Q: What does r²SCAN on r²SCAN+rVV10 geometries give for a vacuum-separated HfO<sub>2</sub> (001) slab containing 6 cation planes and constructed from the non-centrosymmetric orthorhombic structure (space group Pca2_1) (polar axis c, with 1 × (O replaced by NH) on each face per 26 Å² cell, faces named by its polarization as cut) (remark: not checked against measurements)?
A: The E(parent bulk) − E(monoclinic P21/c bulk) is 61.7 meV per cation.

Task: estimate the HSE06 on r²SCAN+rVV10 geometries result for a vacuum-separated ZrO<sub>2</sub> (101) slab containing 6 cation planes and constructed from the non-centrosymmetric orthorhombic structure (space group Pca2_1) (polar axis c, bare) (remark: not checked against measurements).
Answer: E(parent bulk) − E(monoclinic P21/c bulk) 62.7 meV per cation

Task: estimate the HSE06 on r²SCAN+rVV10 geometries result for a freestanding Hf<sub>0.5</sub>Zr<sub>0.5</sub>O<sub>2</sub> membrane with (110) faces and 6 cation layers, derived from the tetragonal P42/nmc polymorph (indexed on a 3.6 × 3.6 × 5.2 Å cell, Hf and Zr in alternate planes, with 1 × (O added as a peroxide) on each face per 26 Å² cell) (remark: not checked against measurements).
Answer: E(parent bulk) − E(monoclinic P21/c bulk) 124.8 meV per cation